Calculated properties

We ran SCAN on LiAu in P4/nmm (2 + 2 superlattice) and found that its near-Fermi-level density of states (DOS, window half-width ≈ 0.4 eV) is 0.166 states/eV per atom. We ran r2SCAN+SOC on Cu4Si in I4/m and found that its near-Fermi-level density of states (DOS, window half-width ≈ 0.4 eV) is 0.243 states/eV per atom. We ran OFR2 on NiAu3In8 in Pm-3m, cubic and found that its near-Fermi-level density of states (DOS, window half-width ≈ 0.4 eV) is 0.361 states/eV per atom. We ran r2SCAN+SOC on Y3Ru2In in P4/mmm and found that its near-Fermi-level density of states (DOS, window half-width ≈ 0.4 eV) is 0.496 states/eV per atom.